Calculations on IrNa<sub>4</sub>O<sub>4</sub> (I4/m) with DFT (r2SCAN) yield a formation enthalpy of -1.44 eV atom⁻¹.

With DFT (r2SCAN), we obtain for Au<sub>4</sub>Pd<sub>4</sub>Sc (I4/mmm) a formation enthalpy of -0.46 eV atom⁻¹.

Calculations on CuBiAg<sub>2</sub>Se<sub>4</sub> (I-42m) with r2SCAN+rVV10 yield a formation enthalpy of -0.12 eV atom⁻¹.

Calculations on perovskite CrTbO<sub>3</sub> with hybrid DFT (HSE06) yield a formation enthalpy of -3.08 eV atom⁻¹.

With r2SCAN+rVV10, we obtain for ZnCu<sub>2</sub>SiTeS<sub>3</sub> (P1) a formation enthalpy of -0.52 eV atom⁻¹.

In the lab, HfO2 (phase not stated) shows a formation enthalpy of -1140 kJ/mol. Calculations on HfO<sub>2</sub> (P4<sub>2</sub>/nmc) with DFT (r2SCAN) yield a formation enthalpy of -3.75 eV atom⁻¹.

With DFT (r2SCAN), we obtain for Mn<sub>2</sub>SrAs<sub>2</sub> (I4/mmm) a formation enthalpy of -0.92 eV atom⁻¹.

Calculations on BaZnC<sub>2</sub>N<sub>4</sub> (Pbca) with DFT (r2SCAN) yield a formation enthalpy of -0.58 eV atom⁻¹.